Simulation summary

compound & space group & system & method & result \\
\hline
vanadium diantimonide (VSb2) & I4/mcm, tetragonal & (110) slab, slab: large & RPBE & E_ads(H) from RPBE -0.42 eV \\
O6Ti2V & P4_2/mnm, tetragonal & - & r2SCAN+U & volume per atom 10.2 A^3/atom \\